{"compound": "triclinic CdHgZn2Se3Te", "space_group": "P1", "method": "WC", "remark": "doubtful: the gap is so narrow that the bands may be inverted", "electron band mass [m_0]": 0.03}